trigonal Al2PSb (#156), 3 GPa; GGA-PBEsol; calculated band gap Eg: 0.38 eV
monoclinic Nb2Ti4C3N3 (#6); PW91; calculated band gap Eg: 0.00 eV
orthorhombic CaSrH4 (#31), at the lattice parameters of BaCaH4; LDA; calculated band gap Eg: 2.74 eV
monoclinic Fe2SSe (#11), uniaxial strain ε = -3% along [100]; GGA-PBE; calculated band gap Eg: 0.00 eV
rhombohedral Fe2Ni2Co (#160); r²SCAN; calculated band gap Eg: 0.00 eV
monoclinic AlGa5P3As3 (#8), uniaxial strain ε = -1% along [100]; HSE06@PBE; calculated band gap Eg: 1.84 eV
monoclinic Sn2STe (#8), uniaxial strain ε = -2% along [100]; HSE; calculated band gap Eg: 0.00 eV
tetragonal Cu2SrP2O6 (#140), at the lattice parameters of SrCu2B2O6; GGA-PBE; calculated band gap Eg: 0.00 eV
cubic dimagnesium carbide (#225), uniaxial strain ε = -3.6% along [001]; PBE0@PBE; calculated band gap Eg: 1.87 eV
GeSi5 (P3m1); HSE06@PBE; calculated band gap Eg: 1.12 eV
beta-sodium disulfide (#194), +1% biaxial strain parallel to (0001), zero out-of-plane strain; HSE06@PBE; calculated band gap Eg: 2.39 eV
orthorhombic AlGa2As3 (#44); HSEsol; calculated band gap Eg: 1.67 eV
trigonal Zn3Cd3Se2Te4 (#156); GGA-PBEsol (remark: doubtful: the gap is so narrow that the bands may be crossed or inverted); calculated band gap Eg: 0.05 eV
CsKCl2 (Cmcm); HSE; calculated band gap Eg: 5.73 eV
2H-gallium arsenide, -2.4% strain along [1-100], no Poisson relaxation; GGA-PBEsol; calculated band gap Eg: 0.42 eV; vs measured: unstrained GaAs (phase not stated): band gap = 1.42 eV (298 K, direct, intrinsic)
monoclinic Nb3HfN4 (#15); r²SCAN; calculated band gap Eg: 0.00 eV